Simulation summary

LAK run on rutile MgF2 [P42/mnm], +2% uniaxial strain along [001] finished: hole mass (harmonic mean over directions) = 2.915 m_e, energy relative to the unstrained cell = 2.144 meV/atom, uniaxial stress, positive in tension = 3.488 GPa
DFT (PBEsol) run on cubic perovskite CsCaF3 [Pm-3m] (remark: doubtful) finished: hole mass (harmonic mean over directions) = 3.429 m_e
DFT (PBEsol) run on cubic BAs [F-43m] finished: hole mass (harmonic mean over directions) = 0.232 m_e, shear modulus (Hill average) = 129.1 GPa, Young's modulus (Hill average) = 295.8 GPa, elastic constant C11 = 276.8 GPa, elastic constant C12 = 70.62 GPa; vs measured: shear modulus 128 GPa (zincblende, single crystal, averaged), Young's modulus 388 GPa (cubic, single crystal), C11 285 GPa (cubic, single crystal, 298 K), C12 79.5 GPa (cubic, single crystal, 298 K)
DFT (PBE) run on AlBaGeH [P3m1, no. 156], biaxially strained by -1% in the (0001) plane (remark: doubtful) finished: hole mass (harmonic mean over directions) = 0.491 m_e
DFT (PBEsol) run on AlB2N3 [Imm2, no. 44] (remark: doubtful) finished: hole mass (harmonic mean over directions) = 0.759 m_e
WC run on AlB2N2P [I-4m2, no. 119] finished: hole mass (harmonic mean over directions) = 0.376 m_e
RPBE run on ordered Si0.25Ge0.75O2 [Immm, no. 71] finished: hole mass (harmonic mean over directions) = 1.322 m_e
DFT (PBEsol) run on rock-salt PbSe, under uniaxial strain of +4.5% in the [001] direction (remark: doubtful: the gap is so narrow that the bands may be inverted) finished: hole mass (harmonic mean over directions) = 0.104 m_e; vs measured: unstrained PbSe (Fm-3m): hole mass 0.34 m_e (weighted average)